First-principles data

C [Fd-3m], cleavage on the (311) plane, cut between atomic planes 0.80 Å apart by r2SCAN (remark: on a k-mesh that may miss the band edges) → calculated band gap of the widely separated, unrelaxed cleaved halves 0.00 eV
gallium nitride [P6_3mc, no. 186], cleavage along a (10-10) plane decorated with H interstitials, hexagonal wurtzite, hydrogen sheet concentration 12.09 atoms per nm² or 2 for every primitive 2D cell, uncharged cell, split between atomic planes spaced 1.84 Å, each surface exposing both Ga and N by r2SCAN (remark: the guests' form in the crystal is probably only metastable; on a k-mesh that may miss the band edges) → calculated band gap at a rigid opening of 0.25 Å 1.57 eV, calculated band gap at a rigid opening of 0.45 Å 1.23 eV, calculated band gap at a rigid opening of 0.65 Å 0.90 eV, calculated band gap at a rigid opening of 0.85 Å 0.59 eV, calculated band gap at a rigid opening of 0.9 Å 0.33 eV, calculated band gap at a rigid opening of 1.4 Å 0.00 eV
indium(III) oxide [Ia-3, no. 206], bixbyite (Ia-3), pulled along [110], other stress components allowed to relax by HSE06 on r²SCAN geometries (remark: on a coarse k-mesh that may miss the band edges) → E_g at the highest stress reached with r2SCAN 2.12 eV
CaO [Fm-3m], cleavage on the (110) plane, cut between atomic planes 1.69 Å apart, with Ca and O outermost on both sides by r2SCAN (remark: on a k-mesh that may miss the band edges) → calculated band gap at a rigid opening of 1.4 Å 3.24 eV, calculated band gap at a rigid opening of 1.9 Å 2.67 eV, calculated band gap at a rigid opening of 2.6 Å 2.18 eV, calculated band gap at a rigid opening of 3.6 Å 1.94 eV
aluminum nitride [F-43m, no. 216], cleavage along the (100) plane, cleaved between atomic layers 1.09 Å apart, one surface N-terminated and the other Al-terminated by r2SCAN (remark: on a k-mesh that may miss the band edges) → calculated band gap at a rigid opening of 1.05 Å 0.00 eV, calculated band gap at a rigid opening of 1.4 Å 0.00 eV, calculated band gap at a rigid opening of 1.9 Å 0.00 eV, calculated band gap at a rigid opening of 2.6 Å 0.00 eV, calculated band gap at a rigid opening of 3.6 Å 0.00 eV
germanium telluride [R3m, no. 160], polar rhombohedral structure, in uniaxial strain normal to (10-10), lateral lattice held by r2SCAN (remark: on a coarse k-mesh that may miss the band edges) → E_g at the highest stress reached with r2SCAN 0.83 eV
germanium [Fd-3m, no. 227], ordered alloy with Si substituting for 1 of 16 Ge atoms, F-43m Ge15Si cell, zero net charge, (111)[11-2] shear deformation with all other strains free to relax by HSE06 on r²SCAN geometries (remark: on a coarse k-mesh that may miss the band edges) → energy gap E_g at the strain where the r2SCAN stress is largest (top of the filled states to bottom of the empty states, vanishing if the solute adds free electrons or holes) 0.00 eV